Calculated properties

Formula	Theory	Remark	Activation energy from the adsorbed reactant [eV]
CH3CHCHC* → CH2CHCHC* + H* on Ir(100)	optB88-vdW//rev-vdW-DF2	the same calculation in rev-vdW-DF2 missed its lab check	0.66